Calculated properties

## MgPdAuIn (No. 216)
r2SCAN results
unscreened Drude plasma energy: 8.03 eV
lowest plasmon energy: 11.14 eV
plasmonic quality factor −ε<sub>1</sub>/ε<sub>2</sub> at 633 nm: 1.3
solar absorptance α<sub>s</sub> (opaque): 25 %
fraction of daylight transmitted by a 10-nm-thick film: 45 %
avg. Im ε<sub>inter</sub> for λ from 800 to 2500 nm: 16